Task: estimate the optB88-vdW result for Pt_{Ru} in orthorhombic TaRuRhNi [Pmmm] (1-in-8 replacement).
Answer: density of states within about 0.4 eV of the Fermi level 0.804 states/eV per atom

Q: What does r2SCAN meta-GGA give for neutral V_{S} (site 2 of 3) in orthorhombic Cd5ZnS4Se2 [Pmm2] (24-atom host supercell, chemical potentials taken from the elemental phases)?
A: The formation energy is 3.13 eV.

Q: What does PET-OMat-S (machine-learned potential) give for a neutral Co-on-Ru antisite in RuIrCo [I4mm] (27-atom cell, from the pure elements)?
A: The formation energy is 0.14 eV.

Q: What does DFT-LDA give for a sheet of InGeTe3 [P-31m] (4 layers)?
A: The electron affinity is 4.94 eV.

Q: What does HSE06 hybrid DFT give for the orthorhombic Ti3Ta(100) surface [Imm2] (8.4-Å-thick slab)?
A: The calculated band gap is 0.00 eV.
In the lab, bulk Ti3Ta (phase not stated) shows a band gap of 0 eV (a metal, no gap).

Task: estimate the HSE06 hybrid DFT result for Bi_{Te} (next to 1 Cd and 3 Zn) in monoclinic CdZn7S6Te2 [Cm] (1-in-4 replacement).
Answer: calculated gap between filled and empty levels 0.000 eV

Task: estimate the DFT (PBEsol) result for the monoclinic SnBiSe3(010) surface [P2_1/m] (8.1-Å-thick slab).
Answer: ionization potential 4.88 eV

Task: estimate the HSE06 hybrid DFT result for neutral Ba_{K} in trigonal K2BaMnV2O8 [P-3m1] (calculated in a cell of 28 atoms) (remark: doubtful).
Answer: calculated widest gap near the Fermi level 1.760 eV, calculated gap between filled and empty levels 1.760 eV, net spin moment of the cell 9 μB and largest spin moment on one atom 4.141 μB